Calculated properties

* monoclinic hafnium oxide, H–Si defect pair (H_i–Si_Hf), charge -1, C1 symmetry, local vibrational mode: the highest of 6, mainly a stretch of Si-H: PBEsol at r2SCAN's lattice harmonic wavenumber ν̃ 2604 cm-1
* β-silicon nitride, vacancy–P defect pair (v_Si–P_Si), charge -3, Cs symmetry, local vibrational mode: the 2nd highest of 3 found about its light atoms, mostly of atoms other than the defect's P, in a phonon gap: r2SCAN (remark: its lab check passed, but had no case like this; further local modes may be missing) harmonic wavenumber ν̃ 786 cm-1
* α-cristobalite SiO2(101) with 4.9 single silanols per nm², band of the bend of OH bonded to Si (mixed with the Si-O stretch of OH bonded to Si; the 2nd highest in wavenumber of 3 such; 4 modes per cell) at the reacting site after the step Hf-O-H* + ZrCl4 → Hf-O-ZrCl3* + HCl (earlier: HfCl4 binds at O-H and loses Cl as HCl, then H2O replaces the grafted group's Cl with OH, releasing HCl (three times)), 1.6 nm² cell: rev-vdW-DF2 (remark: such values missed their lab check in r2SCAN+rVV10; the product may have lower forms) harmonic band position averaged over modes with intensities as weights 918 cm-1
* H–Si(100)(2×1) with one Si–H bond per dimer atom, band of the rock of CH3 bonded to N (mixed with the rock of CH3 bonded to C; the lower in wavenumber of 2 such; 5 modes per cell) at the reacting site after the step Si-H* + Hf(NEtMe)4 → Si-Hf(NEtMe)3* + HNEtMe, 1.2 nm² supercell: PBEsol (remark: the product may have lower forms) harmonic band position averaged over modes with intensities as weights 1069 cm-1
* clean Si0.5Ge0.5(001)-2×1, band of the bend of SiH bonded to two Ge and Si (2 modes per cell) at the reacting site after the step SiH4(g) → SiH3* + H* (at the two atoms of one dimer (bare Si and bare Si)), 2.5 nm² supercell: PBEsol (remark: the product may have lower forms) harmonic band position averaged over modes with intensities as weights 574 cm-1
* Ge(110) surface with all other sites capped by H, band of the bend of GeH bonded to three Ge (4 modes per cell) at the reacting site after the step SiH2Cl2(g) → SiHCl2* + H* (at two bonded surface atoms (bare Ge and bare Ge)), 1.4 nm² supercell: PBEsol (remark: the product may have lower forms) harmonic band position averaged over modes with intensities as weights 539 cm-1
* 4H-silicon carbide in P6_3mc, no. 186, C–P defect pair (C_i–P_Si), 4H polytype, charge 0, Cs symmetry, local vibrational mode: the highest of 4, mainly a stretch of C-C: PBEsol at r2SCAN's lattice harmonic wavenumber ν̃ 1451 cm-1
* wurtzite gallium nitride in P6_3mc, no. 186, H–Ge defect pair (H_i–Ge_Ga), charge 0, Cs symmetry, local vibrational mode: the 2nd highest of 3: RPBE at r2SCAN's lattice harmonic wavenumber ν̃ 1357 cm-1
* gaseous ScOBr⁺, doublet, cation of: bromooxoscandium: ωB97X-D3(BJ) harmonic vibrational wavenumber (mode 1 of 3, in increasing order) 218 cm-1, harmonic vibrational wavenumber (mode 2 of 3, in increasing order) 243 cm-1, harmonic vibrational wavenumber (mode 3 of 3, in increasing order) 895 cm-1
* α-Al2O3(0001) (hydroxylated, bridging OH: 15.3 nm⁻²), band of the skeletal bend at CH bonded to two C (mixed with the skeletal bend at C bonded to three C; one mode per cell) at the reacting site after the step O-H* + Hf(MeCp)2Me(OMe) → O-Hf(MeCp)2(OMe)* + CH4, 1.4 nm² supercell: rev-vdW-DF2 (remark: such values missed their lab check in r2SCAN+rVV10; the product may have lower forms) band position (harmonic approximation) 583 cm-1
* Ga2O3(010) (β phase, hydroxylated, terminal OH 5.8/nm², bridging OH 5.8/nm²), band of the O-H stretch of hydrogen-bonded OH bonded to Ga (2 modes per cell), 1.4 nm² supercell: PBEsol (remark: such values missed their lab check in r2SCAN+rVV10) harmonic band position averaged over modes with intensities as weights 3252 cm-1
* cubic yttrium oxide, N–F defect pair (N_O–F_O), charge 0, C1 symmetry, local vibrational mode: the only one: HSE06 at r2SCAN's lattice (remark: its lab check passed, but had no case like this; may lie within the host's longitudinal optical band) harmonic wavenumber ν̃ 652 cm-1